The etch step *MoF4 + *F → MoF5(g) (the Mo is an adatom, and takes F from the terrace) on Mo(110) whose terrace holds 0.9 F atoms per nm² (A = 1.12 nm² per surface cell) was studied in r2SCAN+rVV10 (remark: not checked against measurements), where its E_rxn to the adsorbed product state equals 0.96 eV and its reaction energy to the adsorbed product in its lowest form found equals 0.67 eV.
Within r2SCAN-D4/SMD//B3LYP-D4 with 12 explicit outer waters, the aqueous half-reaction [Co(C2H8N2)(H2O)4]³⁺ + e⁻ ⇌ [Co(C2H8N2)(H2O)4]²⁺ (ligand, in any protonation state: ethylenediamine) (remark: the method's mean absolute error on like measurements is 0.30 V) is found to have an E° vs SHE of 0.43 V.
crystalline silicon (Fd-3m) with 2.3×10²⁰ cm⁻³ of germanium impurities occupying 0.463% of the lattice sites (without spin-orbit coupling, periodic arrangement of neutral dopant atoms, undoped bulk r2SCAN cell dimensions) was studied in LAK on r2SCAN geometries (remark: not checked against measurements), where its computed energy gap of the pure host crystal equals 1.137 eV.
the gas-phase dissociation SnCl3(OH) → SnCl2(OH) + Cl was studied in CCSD(T)//ωB97X-D3(BJ) (remark: not checked against measurements), where its bond strength (BDE, 0 K) equals 3.65 eV.
Within r2SCAN, an O atom (bonded to 2 In and 1 Ga at 1.86 to 2.31 Å) in amorphous InGaZnO4 (defect-free, quenched sample 3) (remark: such values missed their lab check; a learned potential made the glass) is found to have a ¹⁷O C_Q of 3.69 MHz and an EFG asymmetry parameter η of 0.41.
a single Mo adatom on Ru(0001) with Pd in a quarter of its top layer was studied in PBEsol (remark: the same calculation in r2SCAN+rVV10 missed its lab check on metal adatoms; the added element's arrangement is assumed), where its adsorption energy relative to the free atom (negative = bound) equals -6.206 eV.
Within optB88-vdW//r2SCAN+rVV10, the reaction O-H* + Ru(EtCp)2 → O-Ru(EtCp)* + EtCpH (Ru(EtCp)2 = bis(ethylcyclopentadienyl)ruthenium) at a full inhibitor layer of acetic acid (bound by AcOH + OH* → C2H3O2* + H2O; 0.7 per nm²) on SiOCH, modeled as methylated amorphous SiO₂ with 2.8 Si-CH₃ and 1.4 OH per nm² (slab cell with a surface area of 1.45 nm²) (remark: not checked against measurements; one patch of a glass that a learned potential made; the slab may have a lower form) is found to have a ΔETS (vs. separated reactants) of 1.29 eV, an activation barrier relative to the adsorbed state of 2.24 eV, an inhibitor-induced shift in transition-state energy (inhibited minus uninhibited surface, each at its best site) of 0.48 eV, a reaction energy to the adsorbed products, relative to the separated reactants of 0.48 eV and a ΔE_rxn (separated reactants → separated products) of 2.11 eV.
Within ωB97M-V//ωB97X-D3(BJ), gaseous Cu(OH) (name: hydroxocopper) is found to have a cation relaxation energy (E_relaxed − E_neutral geometry) of -0.03 eV and an energy change on structural relaxation of the anion after vertical electron attachment of -0.02 eV.
A P–As defect pair (PN–AsN) in gallium nitride (GaN) (C1 geometry, q = +2) was studied in HSE06 at r2SCAN's lattice, where its interatomic distance d_P–Ga from the defect P, averaged over 3 adjacent Ga atoms equals 2.259 Å.
The reaction N-H* + Hf(MeCp)2Me2 → N-Hf(MeCp)2Me* + CH4 (Hf(MeCp)2Me2 = dimethylbis(methylcyclopentadienyl)hafnium) at a full inhibitor layer of acetylacetone (enol) (bound by Hacac + NH2* → C5H7O2* + NH3; 3.4 per nm²), less one molecule per cell, on a-Si₃N₄ surface bearing 4.3 NH₂ groups and 4.3 NH groups per nm² (1.16 nm² periodic slab, gas held at 10 Pa) was studied in transition-state theory on optB88-vdW//r2SCAN+rVV10 (remark: not checked against measurements; a spectator ligand has slipped on or left its metal; its edge-sharing tetrahedra may be unusually reactive; one patch of a glass that a learned potential made; the slab has a lower form; with estimated vibrations), where its log10 of the reverse rate constant in s⁻¹ at 250 °C equals 5.3.
a Ge dangling bond (backed by three Ge) near the interface of GeO2 on Ge(001) (model 2) (0.0 Å into the Ge from interface 2) was studied in TASK (remark: one site in one model; the same calculation in HSE06 failed its lab check on Si and SiC), where its U_eff (q = 0) equals 0.56 eV.
HfCl4 adsorbed on a full inhibitor layer of butyl(dimethylamino)dimethylsilane (bound by SiMe2(nBu)(NMe2) → SiC8H20N* + ½ H2; 2.0 per nm²), less one molecule per cell, on bare W(110) (1.48 nm² cell) was studied in r2SCAN+rVV10 (remark: it binds more strongly between the inhibitors), where its closest approach of the molecule's Hf to any inhibitor H atom equals 3.26 Å, its Hf height of the precursor above the pristine layer's top heavy atom equals 0.8 Å and its sum of the Bader net atomic charges over the adsorbed molecule equals -0.05 e.
Within rev-vdW-DF2, the band of the umbrella of CH3 bonded to N (2 modes per cell) at the reacting site after the step SiMe3(NMe2) → SiMe3* + NMe2* on bare α-Al2O3(0001) (1.4 nm² cell) (remark: not checked against measurements; the product may have lower forms) is found to have an IIR per cell (E ⊥ surface) of 0.4 km/mol.
Within B2GP-PLYP-D3(BJ)//ωB97X-D3(BJ), B(OH₂)⁺ formation from gas-phase BCl(OH₂) (e⁻ + BCl(OH₂) → B(OH₂)⁺ + Cl + 2e⁻) (remark: not checked against measurements) is found to have a thermochemical reaction threshold ΔE(0 K) of 11.34 eV.
An In atom (neighbours O at 2.08, 2.10, 2.17, 2.21 and 2.22 Å; nearest metal Zn at 2.92 Å; 1.98 Å from the defect) at an O vacancy (charge +1; the missing O was bonded to 3 In; nearest metals In at 2.0 Å, In at 2.0 Å, In at 2.3 Å, Zn at 3.4 Å and Zn at 3.5 Å) in In-Zn-O in the amorphous phase (In:Zn at. ratio 5:1) was studied in LAK on r2SCAN geometries (remark: a learned potential made the glass; it may ionize in a larger cell; this form is never the stable one in HSE06), where its s-projected atomic spin population (PAW sphere) equals 0.007 electrons, its spin-up minus spin-down p occupancy of the atom's PAW sphere equals 0.004 electrons and its d-projected spin population within the atomic PAW sphere equals 0.005 electrons.
La on Zn's site in wurtzite ZnO [P63mc] (charge +1, no free-carrier scattering, 1e20 defects/cm³) was studied in r2SCAN + T-matrix and Boltzmann transport (remark: this method missed its lab check on dopants that give free carriers; the defect's scattering is probably a little low), where its avg. phonon-defect relaxation rate 1/τ_def (f = 1.5 THz) equals 140 ns⁻¹, its avg. phonon-defect relaxation rate 1/τ_def (f = 2 THz) equals 120 ns⁻¹, its avg. phonon-defect relaxation rate 1/τ_def (f = 3 THz) equals 59 ns⁻¹ and its avg. phonon-defect relaxation rate 1/τ_def (f = 4 THz) equals 42 ns⁻¹.
Within r2SCAN, a B interstitial defect (Bᵢ) in 4H-silicon carbide (4H, q = +3) (remark: such values missed their lab check) is found to have an initial-state C 1s core-level binding-energy shift relative to the perfect crystal, averaged over 4 atoms 1.7 Å from the defect center of 2.29 eV and an initial-state C 1s core-level binding-energy shift relative to the perfect crystal, averaged over 5 atoms 3.6 Å from the defect center of 1.09 eV.
Tricarbonyl(2,3-dimethylbutadiene)ruthenium adsorbed on a full inhibitor layer of ethanol (bound by EtOH → C2H5O* + ½ H2; 4.7 per nm²) on bare Cu(111) surface (slab cell with a surface area of 1.48 nm²) was studied in r2SCAN+rVV10, where its closest approach of the molecule's C to any inhibitor H atom equals 2.66 Å, its Ru height of the precursor above the pristine layer's top heavy atom equals 3.3 Å and its sum of the Bader net atomic charges over the adsorbed molecule equals -0.02 e.
aqueous [TeF6(OH)]⁻ (pentagonal bipyramidal, singlet) was studied in B3LYP-D4/C-PCM with no outer waters, where its min. bond length (Te-F) equals 1.914 Å, its longest Te–F bond length equals 1.992 Å and its Te–OH bond length equals 1.927 Å.
Within r2SCAN, a Zn atom (bonded to 4 O at 1.92 to 2.03 Å) (the higher in coupling of 2 such) in In-Zn-O in the amorphous phase (In:Zn at. ratio 1:3) (quenched structure 3, no defects) (remark: such values missed their lab check; a learned potential made the glass) is found to have a nuclear quadrupole coupling constant C_Q of ⁶⁷Zn of 22.1 MHz and an EFG asymmetry parameter η of 0.69.
a freestanding anatase (I41/amd) TiO₂ (112) slab with 6 cation layers (2 H₂O(ads) per side per cell, cell area 29 Å²) was studied in one-shot HSE06 on r2SCAN+rVV10 orbitals and geometries (remark: the same calculation in r2SCAN+rVV10 missed its lab check), where its surface energy σ (mean of both faces, relative to the crystal and free H2O at 0 K) equals -0.21 J/m2 and its E_ads per H₂O on the clean slab (negative if exothermic) equals -0.974 eV.
Within transition-state theory on HSE06-D3(BJ)//r2SCAN+rVV10, SiH4 adsorbed on 2×1-reconstructed Si(100) with both atoms of each dimer terminated by one Cl apiece (1.18 nm² periodic slab, gas held at 10 Pa) (remark: not checked against measurements) is found to have a log10(θ) at adsorption-desorption equilibrium for the intact molecule, 250 °C, reactions ignored of -7.9.
The reaction O-H* + Hf(NEtMe)4 → O-Hf(NEtMe)3* + HNEtMe (Hf(NEtMe)4 = tetrakis(ethylmethylamido)hafnium) at a full inhibitor layer of (dimethylamino)trimethylsilane (bound by SiMe3(NMe2) + H* → SiC3H9* + C2H7N; 2.5 per nm²), less one molecule per cell, on amorphous HfO2 with 6.7 OH per nm² (1.19 nm² cell) was studied in optB88-vdW//r2SCAN+rVV10 (remark: not checked against measurements; one patch of a glass that a learned potential made), where its reaction energy to the adsorbed products, relative to the separated reactants equals -1.77 eV and its ΔE_rxn (separated reactants → separated products) equals -2.01 eV.
Within r2SCAN, a freestanding 1.29-nm-thick (100)-oriented thin film of nickel monoaluminide (NiAl) [No. 221] (9 atomic planes, both outermost planes Al, [010] transport at 300 K) (remark: not checked against measurements) is found to have a Sharvin conductance per unit width of 15.4 G₀/nm, a G_ballistic/A of 0.926 ×10¹⁵ S/m², a ratio of ballistic conductance per cross-sectional area to that of the bulk of 0.938 and a CRTA conductivity divided by the bulk value at identical τ of 0.956.
interstitially dissolved F in the subsurface region of Al₃Sc(111) terminated by Al and Sc (most favorable subsurface site in the 2.15–4.3 Å depth range for the most weakly adsorbed atom at a coverage of 10.3 F atoms per nm² (9 per supercell), the rest left on the surface) was studied in rev-vdW-DF2, where its maximum host-atom displacement induced by all F atoms in the cell equals 0.45 Å and its total host strain energy E_strain from all F atoms in the cell equals 2.09 eV.
Within r2SCAN, Al at the coincidence interface of Ir(111) with β-Si3N4(0001) (substituting on the most compressed Ir site, one solute atom per 1.60 nm², matched at 25:3 surface cells, rotated by 30°, Si3N4 strained by 3.2% and 3.2%) (remark: not checked against measurements; an idealized interface, with no sites tried inside the Si3N4) is found to have an energy of the segregated solute minus that of the solute on a substitutional site in bulk Ir of 0.40 eV.
wurtzite-structure AlN containing 8.33 at.% magnesium and 8.33 at.% hafnium relative to total cations (fully relaxed Al₄₀Mg₄Hf₄N₄₈ supercell, one special quasi-random structure) was studied in r2SCAN+rVV10, where its volumetric mass density equals 4.073 g/cm3, its effective polar phonon frequency normal to the c axis equals 644 1/cm and its effective polar optical phonon frequency parallel to the c axis equals 551 1/cm.
the gas-phase dissociation SiF3(NHMe) → SiF2(NHMe) + F was studied in PBE0-D3(BJ)//ωB97X-D3(BJ) (remark: not checked against measurements), where its bond strength (BDE, 0 K) equals 6.74 eV.
the reaction Al(dmap)(CH3)2* → Al(dmap)(CH3)* + CH3* on Al-terminated θ-CuAl2(001) (dmap: 1-dimethylamino-2-propoxide) was studied in optB88-vdW//rev-vdW-DF2 (remark: this method puts whole depositions too far uphill), where its reaction energy relative to isolated adsorbed species, without coadsorbate interactions equals -0.10 eV.
half-Heusler HfRuSb (r2SCAN-relaxed structure) was studied in LAK + Boltzmann transport with a constant mean free path (remark: the same calculation in r2SCAN missed its lab check), where its apparent charge-carrier density from the modulus of the mean Hall constant at 295 K equals 2.88 ×10²² cm⁻³ and its μH/λ at 295 K (mean free path λ in nm) equals 2.04 cm²/(V s).
Within ωB97M-V//ωB97X-D3(BJ), the product-side complex on the gas-phase ligand-exchange pathway from Ni(CH₂CHCH₂)₂ + SiH₂Cl₂ to Ni(CH₂CHCH₂)Cl + SiH₂ClCH₂CHCH₂ (spin-zero state) (remark: not checked against measurements) is found to have an enthalpy at 298 K with respect to the infinitely separated reactants of -37.1 kJ mol⁻¹.
Mo(110) under a methylated silica monolayer that faces it with 4 hydroxyl groups per Si8O12 cell (model low-k film) was studied in r2SCAN (remark: not checked against measurements; an idealized interface), where its Wad equals 0.194 J/m2.